Computed values

Formula, Space group, Theory, CBM effective mass [m₀]
rhombohedral AlInMgO4, "R3m, No. 160", DFT (PBE), 0.31